DFT results

Q: What does MACE-MPA-0 (machine-learned potential) give for Zr3NbIn2C2 in No. 156?
A: The formation energy is -0.7 eV/atom.

Q: What does HSE06 give for Ni4Ag3 in I4/mmm (remark: doubtful: it includes the strain energy of another functional's geometry)?
A: The formation energy is 0.1 eV/atom.